Relaxed structures from a DFT study of SiH3SiHSiH3 adsorbed on Si-terminated NbSi2(10-12) precovered with 5.2 I per nm²

They can include metastable forms and reference structures, such as a clean host or a free molecule. Learned potentials proposed many of the starting structures, and made any amorphous part.

A slab (H7I8Nb27Si63), relaxed in rev-vdW-DF2 with the first 45 atoms held:
105
Lattice="14.3393 0 0 -4.658 10.7008 0 0 0 25" pbc="T T F"
Si 10.837 1.617 6
Si 6.56 2.243 6.037
Si -0.275 5.184 6
Si 9.787 5.81 6.037
Si 2.952 8.751 6
Si -1.325 9.377 6.037
Si 13.782 0.504 6.487
Si 2.67 4.071 6.487
Si 5.897 7.638 6.487
Nb 8.364 0.541 6.881
Si 4.105 1.081 6.863
Nb 11.592 4.108 6.881
Si 7.332 4.648 6.863
Nb 0.479 7.674 6.881
Si 10.559 8.215 6.863
Nb 0.284 2.986 7.313
Nb 3.511 6.553 7.313
Nb 6.738 10.12 7.313
Nb 1.702 0.082 7.744
Nb 4.929 3.648 7.744
Nb 8.156 7.215 7.744
Si 9.119 3.031 7.763
Si -1.993 6.598 7.763
Si 1.234 10.165 7.763
Si 12.238 1.901 8.138
Si 1.126 5.468 8.138
Si 4.353 9.035 8.138
Si 6.803 2.023 8.588
Si 2.526 2.649 8.626
Si 10.03 5.59 8.588
Si 5.753 6.216 8.626
Si -1.082 9.157 8.588
Si 8.981 9.783 8.626
Si 9.748 0.911 9.076
Si -1.364 4.478 9.076
Si 1.863 8.045 9.076
Nb 4.331 0.947 9.47
Si 0.071 1.487 9.451
Nb 7.558 4.514 9.47
Si 3.298 5.054 9.451
Nb 10.785 8.081 9.47
Si 6.525 8.621 9.451
Nb 10.589 3.393 9.901
Nb -0.523 6.96 9.901
Nb 2.704 10.526 9.901
Nb 12.01 0.502 10.279
Si 5.091 3.439 10.322
Nb 0.899 4.077 10.296
Si 8.323 7.001 10.319
Nb 4.126 7.638 10.28
Si -2.788 10.56 10.335
Si 8.226 2.295 10.701
Si 11.457 5.857 10.704
Si 0.334 9.427 10.716
Si 4.953 10.204 11.147
Si 12.842 3.082 11.154
Si 5.912 5.979 11.23
Si 1.712 6.637 11.156
Si 9.148 9.548 11.234
Si 2.681 2.422 11.251
Si 5.732 1.321 11.742
Si 8.969 4.873 11.744
Si -2.144 8.424 11.778
Nb 0.271 1.386 11.994
Nb 3.504 4.968 11.987
Nb 6.734 8.524 11.994
Si 10.482 1.861 12.185
Si -0.684 5.465 12.211
Si 2.595 8.994 12.189
Nb 6.584 3.777 12.426
Nb 9.81 7.335 12.418
Nb 3.341 0.217 12.459
Nb 8.005 0.818 12.836
Nb 11.233 4.396 12.844
Si 12.275 0.34 12.892
Si 1.129 3.956 12.929
Si 4.413 7.511 12.889
Nb 0.143 7.973 12.882
Si 4.227 2.782 13.096
Si 7.446 6.317 13.09
Si -3.677 9.881 13.115
Si 8.915 3.113 13.516
Si 1.032 10.28 13.513
Si -2.227 6.724 13.642
Si -1.183 2.794 13.731
Si 2.202 6.543 13.724
Si 5.355 10.047 13.738
H 0.295 8.101 14.881
I 3.158 1.638 15.112
I 6.402 5.08 15.1
I 9.53 8.586 15.075
Si -1.066 7.526 15.484
I 6.928 0.48 15.563
I 10.123 4.027 15.565
H 0.124 4.597 15.966
I 13.45 1.763 16.076
I 2.825 6.307 16.19
I 5.768 9.419 16.167
Si -0.584 5.625 16.771
H -2.578 10.194 16.784
H -1.938 5.112 17.157
Si -1.71 9.043 17.157
H -0.458 9.551 17.8
H 0.14 5.945 18.035
H -2.446 8.193 18.144

A slab (H7I8Nb27Si63), relaxed in rev-vdW-DF2 with the first 45 atoms held:
105
Lattice="14.3393 0 0 -4.658 10.7008 0 0 0 25" pbc="T T F"
Si 10.837 1.617 6
Si 6.56 2.243 6.037
Si -0.275 5.184 6
Si 9.787 5.81 6.037
Si 2.952 8.751 6
Si -1.325 9.377 6.037
Si 13.782 0.504 6.487
Si 2.67 4.071 6.487
Si 5.897 7.638 6.487
Nb 8.364 0.541 6.881
Si 4.105 1.081 6.863
Nb 11.592 4.108 6.881
Si 7.332 4.648 6.863
Nb 0.479 7.674 6.881
Si 10.559 8.215 6.863
Nb 0.284 2.986 7.313
Nb 3.511 6.553 7.313
Nb 6.738 10.12 7.313
Nb 1.702 0.082 7.744
Nb 4.929 3.648 7.744
Nb 8.156 7.215 7.744
Si 9.119 3.031 7.763
Si -1.993 6.598 7.763
Si 1.234 10.165 7.763
Si 12.238 1.901 8.138
Si 1.126 5.468 8.138
Si 4.353 9.035 8.138
Si 6.803 2.023 8.588
Si 2.526 2.649 8.626
Si 10.03 5.59 8.588
Si 5.753 6.216 8.626
Si -1.082 9.157 8.588
Si 8.981 9.783 8.626
Si 9.748 0.911 9.076
Si -1.364 4.478 9.076
Si 1.863 8.045 9.076
Nb 4.331 0.947 9.47
Si 0.071 1.487 9.451
Nb 7.558 4.514 9.47
Si 3.298 5.054 9.451
Nb 10.785 8.081 9.47
Si 6.525 8.621 9.451
Nb 10.589 3.393 9.901
Nb -0.523 6.96 9.901
Nb 2.704 10.526 9.901
Nb 12.011 0.511 10.296
Si 5.095 3.434 10.319
Nb 0.899 4.071 10.28
Si 8.324 6.993 10.335
Nb 4.125 7.635 10.279
Si -2.793 10.572 10.321
Si 8.23 2.291 10.704
Si 11.445 5.859 10.718
Si 0.341 9.428 10.702
Si 1.726 6.638 11.148
Si 2.684 2.412 11.231
Si 12.824 3.071 11.156
Si 5.921 5.98 11.234
Si 4.956 10.215 11.154
Si 9.136 9.555 11.25
Si 5.742 1.307 11.744
Si -2.153 8.454 11.742
Si 8.969 4.856 11.778
Nb 0.276 1.4 11.986
Nb 3.506 4.957 11.993
Nb 6.726 8.52 11.994
Si 10.427 1.897 12.21
Si -0.631 5.428 12.19
Si 2.598 8.994 12.186
Nb 3.358 0.21 12.425
Nb 6.583 3.768 12.418
Nb 9.794 7.351 12.459
Nb 8.006 0.828 12.844
Nb 0.12 7.953 12.837
Si 12.239 0.388 12.928
Si 1.184 3.942 12.89
Nb 11.255 4.405 12.884
Si 4.391 7.472 12.892
Si 4.219 2.75 13.089
Si 7.434 6.313 13.116
Si -3.657 9.915 13.095
Si -2.195 6.714 13.514
Si 1.033 10.248 13.517
Si 8.885 3.156 13.643
Si -1.031 2.967 13.723
Si 2.126 6.477 13.738
Si 5.27 9.926 13.73
H 11.411 4.531 14.885
I 3.179 1.514 15.1
I 6.296 5.019 15.074
I 9.609 8.776 15.11
Si 10.047 3.96 15.483
I 6.899 0.464 15.566
I -0.958 7.617 15.563
H 11.212 1.019 16.071
I 5.559 8.896 16.075
I -0.41 2.706 16.189
I 2.532 5.839 16.167
Si 10.516 2.091 16.823
H 8.533 6.636 16.76
Si 9.395 5.486 17.145
H 9.153 1.615 17.227
H 10.641 5.998 17.795
H 11.235 2.46 18.078
H 8.652 4.64 18.131

A slab (H7I8Nb27Si63), relaxed in rev-vdW-DF2 with the first 45 atoms held:
105
Lattice="14.3393 0 0 -4.658 10.7008 0 0 0 25" pbc="T T F"
Si 10.837 1.617 6
Si 6.56 2.243 6.037
Si -0.275 5.184 6
Si 9.787 5.81 6.037
Si 2.952 8.751 6
Si -1.325 9.377 6.037
Si 13.782 0.504 6.487
Si 2.67 4.071 6.487
Si 5.897 7.638 6.487
Nb 8.364 0.541 6.881
Si 4.105 1.081 6.863
Nb 11.592 4.108 6.881
Si 7.332 4.648 6.863
Nb 0.479 7.674 6.881
Si 10.559 8.215 6.863
Nb 0.284 2.986 7.313
Nb 3.511 6.553 7.313
Nb 6.738 10.12 7.313
Nb 1.702 0.082 7.744
Nb 4.929 3.648 7.744
Nb 8.156 7.215 7.744
Si 9.119 3.031 7.763
Si -1.993 6.598 7.763
Si 1.234 10.165 7.763
Si 12.238 1.901 8.138
Si 1.126 5.468 8.138
Si 4.353 9.035 8.138
Si 6.803 2.023 8.588
Si 2.526 2.649 8.626
Si 10.03 5.59 8.588
Si 5.753 6.216 8.626
Si -1.082 9.157 8.588
Si 8.981 9.783 8.626
Si 9.748 0.911 9.076
Si -1.364 4.478 9.076
Si 1.863 8.045 9.076
Nb 4.331 0.947 9.47
Si 0.071 1.487 9.451
Nb 7.558 4.514 9.47
Si 3.298 5.054 9.451
Nb 10.785 8.081 9.47
Si 6.525 8.621 9.451
Nb 10.589 3.393 9.901
Nb -0.523 6.96 9.901
Nb 2.704 10.526 9.901
Nb 12.011 0.503 10.289
Si 5.091 3.432 10.327
Nb 0.896 4.067 10.292
Si 8.319 6.999 10.321
Nb 4.125 7.633 10.275
Si -2.795 10.569 10.329
Si 8.226 2.294 10.712
Si 11.453 5.867 10.694
Si 0.339 9.433 10.702
Si 1.721 6.629 11.144
Si 4.952 10.204 11.15
Si 2.68 2.41 11.245
Si 12.845 3.079 11.174
Si 5.912 5.973 11.232
Si 9.143 9.549 11.243
Si 8.955 4.881 11.74
Si -2.153 8.451 11.745
Si 5.741 1.307 11.755
Nb 0.272 1.385 11.999
Nb 3.5 4.953 11.997
Nb 6.729 8.518 11.99
Si 10.486 1.861 12.193
Si -0.634 5.418 12.181
Si 2.594 8.987 12.178
Nb 3.356 0.204 12.438
Nb 6.575 3.771 12.437
Nb 9.802 7.341 12.427
Nb 11.227 4.401 12.816
Nb 0.122 7.951 12.835
Si 12.264 0.339 12.914
Nb 8.014 0.812 12.858
Si 1.14 3.904 12.931
Si 4.395 7.483 12.882
Si 4.209 2.752 13.106
Si 7.434 6.319 13.105
Si -3.667 9.89 13.114
Si 8.914 3.132 13.512
Si -2.191 6.686 13.498
Si 1.032 10.246 13.523
Si 2.15 6.51 13.721
Si 5.304 9.95 13.728
Si -1.202 2.802 13.795
I 3.168 1.508 15.128
I 6.347 5.074 15.094
I 9.641 8.587 15.104
I 10.112 4.27 15.513
I 6.948 0.439 15.578
I -0.935 7.553 15.557
H -0.185 0.748 15.996
Si 13.387 2.038 16.056
I 5.736 9.019 16.073
I 2.647 6.056 16.169
H 10.205 1.342 16.817
Si 11.513 1.653 17.453
H 1.69 3.295 17.499
Si 0.207 3.335 17.645
H -0.276 4.747 17.662
H 11.341 2.894 18.276
H 11.899 0.544 18.384
H -0.134 2.714 18.966

A slab (H7I8Nb27Si63), relaxed in rev-vdW-DF2 with the first 45 atoms held:
105
Lattice="14.3393 0 0 -4.658 10.7008 0 0 0 25" pbc="T T F"
Si 10.837 1.617 6
Si 6.56 2.243 6.037
Si -0.275 5.184 6
Si 9.787 5.81 6.037
Si 2.952 8.751 6
Si -1.325 9.377 6.037
Si 13.782 0.504 6.487
Si 2.67 4.071 6.487
Si 5.897 7.638 6.487
Nb 8.364 0.541 6.881
Si 4.105 1.081 6.863
Nb 11.592 4.108 6.881
Si 7.332 4.648 6.863
Nb 0.479 7.674 6.881
Si 10.559 8.215 6.863
Nb 0.284 2.986 7.313
Nb 3.511 6.553 7.313
Nb 6.738 10.12 7.313
Nb 1.702 0.082 7.744
Nb 4.929 3.648 7.744
Nb 8.156 7.215 7.744
Si 9.119 3.031 7.763
Si -1.993 6.598 7.763
Si 1.234 10.165 7.763
Si 12.238 1.901 8.138
Si 1.126 5.468 8.138
Si 4.353 9.035 8.138
Si 6.803 2.023 8.588
Si 2.526 2.649 8.626
Si 10.03 5.59 8.588
Si 5.753 6.216 8.626
Si -1.082 9.157 8.588
Si 8.981 9.783 8.626
Si 9.748 0.911 9.076
Si -1.364 4.478 9.076
Si 1.863 8.045 9.076
Nb 4.331 0.947 9.47
Si 0.071 1.487 9.451
Nb 7.558 4.514 9.47
Si 3.298 5.054 9.451
Nb 10.785 8.081 9.47
Si 6.525 8.621 9.451
Nb 10.589 3.393 9.901
Nb -0.523 6.96 9.901
Nb 2.704 10.526 9.901
Nb 12.012 0.499 10.281
Si 5.093 3.44 10.339
Nb 0.898 4.072 10.282
Si 8.302 7 10.339
Nb 4.13 7.635 10.296
Si -2.794 10.57 10.313
Si 8.215 2.296 10.716
Si 11.443 5.866 10.697
Si 0.344 9.421 10.692
Si 12.837 3.068 11.143
Si 4.948 10.184 11.146
Si 2.692 2.414 11.216
Si 1.729 6.642 11.15
Si 9.135 9.544 11.23
Si 5.916 5.993 11.324
Si 5.741 1.268 11.743
Si 8.947 4.897 11.742
Si -2.157 8.44 11.739
Nb 0.28 1.395 11.995
Nb 3.498 4.951 12.011
Nb 6.738 8.519 12.013
Si 10.482 1.848 12.188
Si -0.641 5.43 12.177
Si 2.55 9.02 12.207
Nb 3.346 0.197 12.405
Nb 9.789 7.345 12.436
Nb 6.556 3.729 12.52
Nb 8.034 0.822 12.838
Nb 11.232 4.391 12.819
Nb 0.114 7.965 12.826
Si 12.309 0.384 12.896
Si 1.164 3.947 12.903
Si 4.385 7.52 12.932
Si 4.18 2.722 13.113
Si -3.663 9.885 13.076
Si 7.388 6.297 13.304
Si 8.925 3.15 13.494
Si -2.2 6.693 13.508
Si 0.98 10.286 13.602
Si -1.067 2.976 13.74
Si 2.118 6.481 13.735
Si 5.437 10.183 13.745
H 6.446 4.421 14.234
H 8.121 0.854 14.822
I 2.941 1.459 15.051
I 9.628 8.704 15.082
Si 6.593 0.782 15.313
Si 6.225 3.102 15.29
I 10.151 4.123 15.511
I -0.963 7.603 15.56
I 6.774 6.602 15.79
H 4.988 3.563 15.987
H 7.378 3.533 16.14
I 2.561 5.765 16.134
I -0.666 2.458 16.197
I 5.842 10.297 16.264
H 2.58 8.922 17.111
Si 2.103 10.314 17.344
H 0.705 10.277 17.875
H 7.632 0.333 18.317

A slab (I8Nb27Si60), relaxed in rev-vdW-DF2 with the first 45 atoms held:
95
Lattice="14.3393 0 0 -4.658 10.7008 0 0 0 25" pbc="T T F"
Si 10.837 1.617 6
Si 6.56 2.243 6.037
Si -0.275 5.184 6
Si 9.787 5.81 6.037
Si 2.952 8.751 6
Si -1.325 9.377 6.037
Si 13.782 0.504 6.487
Si 2.67 4.071 6.487
Si 5.897 7.638 6.487
Nb 8.364 0.541 6.881
Si 4.105 1.081 6.863
Nb 11.592 4.108 6.881
Si 7.332 4.648 6.863
Nb 0.479 7.674 6.881
Si 10.559 8.215 6.863
Nb 0.284 2.986 7.313
Nb 3.511 6.553 7.313
Nb 6.738 10.12 7.313
Nb 1.702 0.082 7.744
Nb 4.929 3.648 7.744
Nb 8.156 7.215 7.744
Si 9.119 3.031 7.763
Si -1.993 6.598 7.763
Si 1.234 10.165 7.763
Si 12.238 1.901 8.138
Si 1.126 5.468 8.138
Si 4.353 9.035 8.138
Si 6.803 2.023 8.588
Si 2.526 2.649 8.626
Si 10.03 5.59 8.588
Si 5.753 6.216 8.626
Si -1.082 9.157 8.588
Si 8.981 9.783 8.626
Si 9.748 0.911 9.076
Si -1.364 4.478 9.076
Si 1.863 8.045 9.076
Nb 4.331 0.947 9.47
Si 0.071 1.487 9.451
Nb 7.558 4.514 9.47
Si 3.298 5.054 9.451
Nb 10.785 8.081 9.47
Si 6.525 8.621 9.451
Nb 10.589 3.393 9.901
Nb -0.523 6.96 9.901
Nb 2.704 10.526 9.901
Nb 12.013 0.5 10.287
Si 5.091 3.433 10.332
Nb 0.895 4.072 10.287
Si 8.325 7.001 10.329
Nb 4.13 7.633 10.284
Si -2.788 10.561 10.335
Si 8.227 2.296 10.708
Si 11.443 5.871 10.7
Si 0.334 9.428 10.704
Si 2.687 2.411 11.244
Si 12.832 3.069 11.153
Si 1.727 6.645 11.156
Si 4.953 10.204 11.155
Si 5.918 5.984 11.255
Si 9.137 9.54 11.263
Si 5.73 1.304 11.762
Si 8.965 4.88 11.751
Si -2.176 8.424 11.755
Nb 0.273 1.386 12.002
Nb 3.498 4.966 12.002
Nb 6.731 8.522 11.997
Si -0.666 5.421 12.138
Si 10.486 1.862 12.191
Si 2.586 8.995 12.188
Nb 6.583 3.774 12.441
Nb 9.832 7.319 12.432
Nb 3.353 0.201 12.456
Nb 8.008 0.818 12.846
Nb 11.246 4.422 12.847
Nb 0.1 7.953 12.806
Si 12.282 0.343 12.912
Si 1.148 3.947 12.903
Si 4.37 7.481 12.912
Si 4.221 2.764 13.106
Si 7.455 6.333 13.126
Si -3.651 9.882 13.116
Si 8.92 3.123 13.518
Si 1.026 10.238 13.545
Si -2.063 6.743 13.63
Si -1.097 2.934 13.739
Si 5.352 10.018 13.737
Si 1.989 6.402 13.764
I 3.161 1.562 15.114
I 6.362 5.091 15.113
I 9.876 8.549 15.168
I 6.964 0.475 15.571
I 10.147 4.053 15.559
I -0.686 2.233 16.151
I 2.399 5.816 16.203
I 5.849 9.386 16.151
